Simulation summary

formula  space group  system  method  E_surf [J/m²]
Ti2MnRh(331) slab  Fm-3m  spin polarisation off  r2SCAN meta-GGA  2.88